We ran DFT (PBEsol) on MnVSb2Br2 [Pm] and found that its ⟨dNN⟩ (Sb site, 3-fold coordination) is 2.620 Å.
When SiGe5Sb8 [Pm] is calculated with DFT (PBEsol), the ⟨dNN⟩ (Sb site, 3-fold coordination) is 2.703 Å.
We ran rev-vdW-DF2 on B3N2Sb [C2/m] and found that its ⟨dNN⟩ (Sb site, 3-fold coordination) is 2.482 Å.
When SbBN2 [C2/m] is calculated with rev-vdW-DF2, the ⟨dNN⟩ (Sb site, 3-fold coordination) is 2.074 Å.
When InB5N4Sb2 [Cm] is calculated with rev-vdW-DF2 (remark: doubtful: the cells may differ in a second way, such as a distortion that only some of them made, so their differences needn't come from the stated change), the ⟨dNN⟩ (Sb site, 3-fold coordination) is 2.377 Å.
When AlB4N4Sb [Cm] is calculated with rev-vdW-DF2, the ⟨dNN⟩ (Sb site, 3-fold coordination) is 2.367 Å.
When Zr2SbAs3S12 [Pm] is calculated with r2SCAN meta-GGA, the ⟨dNN⟩ (Sb site, 3-fold coordination) is 2.326 Å.